First-principles data

Q: What does DFT (PBE) give for Cu replacing Zn (CuZn) in B2 MnZn (1/16 substitution)?
A: The substitution energy E_sub is 0.08 eV.

Q: What does DFT (PBEsol) give for a (11-20) slab of Pb2 S1 Se1 (P3m1) (t_film = 7.6 Å)?
A: The electron affinity is 3.09 eV.

Q: What does DFT (PBEsol) give for Cs1 H1 K2 Te1 (P4/mmm)?
A: The atomic volume is 33.2 A^3/atom.

Q: What does DFT (PBE) give for a (11-20) slab of In2 N1 Sb1 (R3m) (t_film = 3.9 Å) (remark: doubtful: it includes the strain energy of another functional's geometry)?
A: The surface energy per unit area is 0.12 J m-2.

Q: What does DFT (r2SCAN) give for Mg1 O5 Zn4 (R-3m)?
A: The theoretical maximum gap around the Fermi energy is 2.035 eV and the theoretical gap between the highest occupied and lowest unoccupied levels is 2.035 eV.
Experiment gives Zn0.8Mg0.2O (alloy, wurtzite, P63mc) an optical gap of 3.75 eV (film, 300 K, nominal composition, Mg fraction 0.1725 by EDX, Tauc plot of absorption).

Task: estimate the PBE+D3(BJ) result for Sb replacing Se (SbSe) (next to 1 Mo and 2 W) in Mo2 Se8 Ta1 W1 (Pmm2) (1/16 substitution).
Answer: substitution energy E_sub 1.88 eV

Q: What does DFT (PBEsol) give for a (11-20) slab of Co2 Mo2 Ni1 Si4 (P3m1) (t_film = 5.6 Å)?
A: The work function is 4.58 eV.

Task: estimate the HSE06@PBE result for a two-dimensional (2D) nanosheet of As1 Cd2 P1 Se6 (remark: doubtful).
Answer: valence band maximum below the vacuum level 6.30 eV

Task: estimate the PBE+D3(BJ) result for a sheet of WMoAs2I2 (Pm) (1 layer).
Answer: formation enthalpy 0.07 eV atom⁻¹

Task: estimate the DFT (PBE) result for the (110) surface of NaH (Fm-3m) (8.5 Å film).
Answer: slab thickness between the outermost nuclei 6.680 Å and shortest interatomic distance 2.300 Å

Q: What does revPBE give for a (11-20) slab of C1 Ge1 Si2 (R3m) (t_film = 3.5 Å) (remark: doubtful: it includes the strain energy of another functional's geometry)?
A: The surface energy per unit area is 0.69 J m-2.

Q: What does HSE06@PBE give for the (010) surface of In3Al2P3As2 (Cm) (4.1 Å film)?
A: The electron affinity is 3.37 eV.

Q: What does PBE+D3(BJ) give for a two-dimensional (2D) nanosheet of Mo1 Nb1 Re1 S6 (Cm) (3 monolayers)?
A: The conduction-band effective mass is 0.82 mₑ.

Task: estimate the MACE-MPA-0 (machine-learned potential) result for C7 Ge1 Si6 Sn2 (P3m1).
Answer: formation enthalpy 0.22 eV atom⁻¹

Q: What does DFT (r2SCAN) give for Be2 Nb1 Si2 Y1 (P-3m1)?
A: The density of states within about 0.4 eV of the Fermi energy is 0.228 states/eV per atom.

Q: What does RPBE give for Ge1 Ni4 Si3 Ti4 (Pm) (remark: doubtful: it includes the strain energy of another functional's geometry)?
A: The formation enthalpy is -0.77 eV atom⁻¹.

Task: estimate the rVV10 result for a two-dimensional (2D) nanosheet of 2H-tungsten ditelluride (3 monolayers).
Answer: electron affinity 3.83 eV

Task: estimate the DFT (PBE) result for P replacing O (PO) (next to 2 Al and 1 Sn) in Al2 Ga2 O8 Sn1 (C2/m) (x_P = 12.5%) (remark: doubtful).
Answer: total spin magnetic moment of the cell 0.250 μB and largest single-site spin moment (m_max) 0.097 μB

Task: estimate the DFT (PBE) result for C3 N2 Nb4 Ta1 (Amm2).
Answer: average distance between C and its 6 nearest neighbours 2.253 Å

Q: What does DFT (r2SCAN) give for a neutral S-site vacancy (VS) in Hg2 S1 Se1 (P-4m2) (32-atom host supercell, chemical potentials taken from the elemental phases)?
A: The energy of formation is 1.24 eV.

Task: estimate the r²SCAN+rVV10 result for the (11-20) surface of InBP2 (R3m) (7.2 Å film).
Answer: theoretical minimum direct energy gap 0.914 eV

Task: estimate the DFT (PBE) result for a neutral Mo vacancy in MoRu (P-6m2) (under +1.6% of biaxial strain in the (0001) plane, 36-atom cell).
Answer: density of states within about 0.4 eV of the Fermi energy 1.046 states/eV per atom

Q: What does PET-OMat-S (machine-learned potential) give for Al3GaPAs2Sb (Cm)?
A: The atomic volume is 24.4 A^3/atom.

Q: What does DFT (PBE) give for FeMo3 (Fm-3m)?
A: The theoretical band gap is 0.00 eV.

Task: estimate the DFT (PBEsol) result for a neutral Sb-site vacancy (VSb) (site 1 of 2) in As1 Ga2 Sb1 (R3m) (32-atom host supercell).
Answer: density of states within about 0.4 eV of the Fermi energy 0.135 states/eV per atom

Q: What does DFT (PBE) give for a neutral Na interstitial (Na_i) in NaYS2 (sodium yttrium sulfide) (R-3m) (28-atom host supercell, chemical potentials taken from the elemental phases) (remark: doubtful: it includes the strain energy of another functional's geometry)?
A: The energy of formation is 1.56 eV.

Task: estimate the DFT (PBE) result for Si1 Sn1 (Ama2).
Answer: density of states within about 0.4 eV of the Fermi energy 0.396 states/eV per atom

Q: What does SevenNet-0 (machine-learned potential) give for PdCo6AgIn4 (Pmm2)?
A: The formation enthalpy is 0.17 eV atom⁻¹.

Q: What does DFT (r2SCAN) give for cubic Laves phase ZrV2?
A: The density of states within about 0.4 eV of the Fermi energy is 1.893 states/eV per atom.

Task: estimate the DFT (r2SCAN) result for a sheet of beta-GaSe (P63/mmc) (3 layers).
Answer: electron affinity 3.85 eV
Experimentally, GaSe (phase not stated) has an electron affinity of 3.35 eV.

Task: estimate the DFT (PBEsol) result for a (111) surface slab of Ca1 Cd3 (t ≈ 13 Å, outermost Ca atoms replaced with Bi) (remark: doubtful).
Answer: density of states within about 0.2 eV of the Fermi energy 0.541 states/eV per atom

Task: estimate the DFT (PBE) result for a neutral Mn interstitial (Mn_i) in Mn (manganese) (Fm-3m) (27-atom host supercell, chemical potentials taken from the elemental phases) (remark: doubtful).
Answer: energy of formation 4.41 eV